Compound	Space group	System	experiment	Functional	Remark	Result
CdInGaO₄	Imma, No. 74	biaxially strained by -1.5% in the (100) plane	-	HSE06@PBE	-	calculated VBM–CBM gap 2.48 eV
Tl₂MgZnH₆	Fm3̄m, No. 225	-	-	GW (G0W0 from PBE)	-	calculated VBM–CBM gap 1.74 eV
body-centered cubic Ru	-	-	-	PET-OMat-S (machine-learned potential)	doubtful: the cell is unstable against strain in DFT	elastic stiffness coefficient c11 -22.91 GPa; elastic stiffness coefficient c12 362.9 GPa; elastic stiffness coefficient c44 141.4 GPa
CuAsSe₂	I4̄2d, No. 122	-	CuAsSe2 (phase not stated): formation enthalpy = -73.8 kJ/mol (298 K, EMF)	AM05	-	E_f 0.08 eV/atom